Calculated properties

With r2SCAN+rVV10, we obtain for a Si atom (bonded to 2 F, and to 2 Si of the surface) of intact adsorbed SiF2 on clean (010) face of orthorhombic NiSi (Pnma, shortest axis b) (surface concentration Γ = 0.89 nm⁻²) (remark: the thin slab distorts; the surface is metastable, as it has a lower form; at best metastable, as a reacted form is lower) a minimum Si–F bond length of 1.59 Å, a maximum bond distance r_max(Si–F) of 1.60 Å, a shortest bond length Si-Si (to the surface) of 2.36 Å, a longest bond length Si-Si (to the surface) of 2.38 Å and a z − z(top heavy atom of the adsorbate-free surface) of 1.7 Å.